| Compound | Symmetry | Case | Functional | Result |
|---|---|---|---|---|
| Al₄Mo₃Rh | Cmmm | - | BEEF-vdW | DOS within ~0.2 eV of EF 0.621 states/eV per atom |
| CGeSi | Imm2 | -1.5% [100] uniaxial strain | optB88-vdW | DOS within ~0.2 eV of EF 0.061 states/eV per atom; energy relative to the unstrained structure 2.646 meV per atom; σ_uniaxial (tensile > 0) -3.692 GPa |